DFT results

3C-SiC in F-43m, interstitial Zn, charge +2 by r2SCAN + T-matrix (remark: not checked against measurements; the defect's scattering is probably a little low; a charged defect's resonance can depend on the cell's size) -> f_res,min from the phonon scattering phase shifts, sharp or broad resonance 5.3 THz
C in Fd-3m, substitutional tungsten, charge -1, 1 unpaired electron by PBEsol (partly with r2SCAN force constants) + T-matrix (remark: not checked against measurements; leaves out scattering by the defect's spin or reorientation; rough, as its electronic state depends on the k-points; rough, as its distortion may be an artifact of one k-point; the force constants are rough; sensitive to a small gap between the defect's levels) -> f_res,min from the phonon scattering phase shifts, sharp or broad resonance 3.8 THz